Computed values

H⁻ + GeHBr⁺ ion-pair channel of gas-phase GeH2Br under electron impact
functional: B2GP-PLYP-D3(BJ)//ωB97X-D3(BJ)
remark: not checked against measurements
reaction threshold energy from thermochemistry at 0 K: 10.49 eV

dissociative attachment of an electron to an isolated SiH2(py) molecule to give SiH(py) and an atomic hydrogen anion, py: pyridine
functional: r2SCAN-D4//ωB97X-D3(BJ)
remark: not checked against measurements
reaction threshold energy from thermochemistry at 0 K: 2.18 eV

gas-phase dissociative ionization e⁻ + SnHEt → SnH⁺ + C2H5 + 2 e⁻
functional: B2GP-PLYP-D3(BJ)//ωB97X-D3(BJ)
remark: not checked against measurements
reaction threshold energy from thermochemistry at 0 K: 9.36 eV

the gas-phase ion-pair formation e⁻ + CF3SH → CF2SH⁺ + F⁻ + e⁻, parent molecule: trifluoromethanethiol
functional: B2GP-PLYP-D3(BJ)//ωB97X-D3(BJ)
remark: not checked against measurements
reaction threshold energy from thermochemistry at 0 K: 9.30 eV

gas-phase ion-pair formation e⁻ + B(allyl)Cl2 → B(allyl)Cl⁺ + Cl⁻ + e⁻
functional: r2SCAN-D4//ωB97X-D3(BJ)
remark: not checked against measurements
reaction threshold energy from thermochemistry at 0 K: 8.11 eV

gas-phase dissociative electron attachment e⁻ + APTES → CH3CH2OSi(OCH2CH3)CH2CH2CH2NH2 + OEt⁻, parent molecule: (3-aminopropyl)triethoxysilane
functional: ωB97M-V//ωB97X-D3(BJ)
remark: not checked against measurements
reaction threshold energy from thermochemistry at 0 K: 3.63 eV

reaction ZrCl2(NH2)2(g) + e⁻ → ZrCl2(NH2)(g) + NH2⁻(g)
functional: ωB97M-V//ωB97X-D3(BJ)
remark: not checked against measurements
reaction threshold energy from thermochemistry at 0 K: 3.55 eV

the gas-phase dissociative ionization e⁻ + ReO3(OMe) → ReO3 + OCH3⁺ (rearranged) + 2 e⁻
functional: PBE0-D3(BJ)//ωB97X-D3(BJ)
remark: not checked against measurements
reaction threshold energy from thermochemistry at 0 K: 11.47 eV